gaseous Ru(EtCp)2 (name: bis(ethylcyclopentadienyl)ruthenium) was studied in ωB97M-V//ωB97X-D3(BJ), where its change in the cation's energy on relaxing from the neutral's geometry equals -0.20 eV.